DFT results

Compound; Case; Theory; Remark; ¹⁷O C_Q [MHz]
a-InGaZnO4 obtained at a quenching rate of 270 K ps⁻¹; "O atom (bonded to 1 In, 1 Ga and 1 Zn; 2.89 Å from the defect) at an O vacancy holding two H (charge 0; as two H on metals; the missing O was bonded to 1 In, 1 Ga and 2 Zn; nearest metals Ga at 1.8 Å, Zn at 2.0 Å, In at 2.2 Å, Zn at 2.3 Å and In at 3.6 Å)"; HSE06 on r2SCAN geometries; "such values missed their lab check; a learned potential made the glass"; 5.68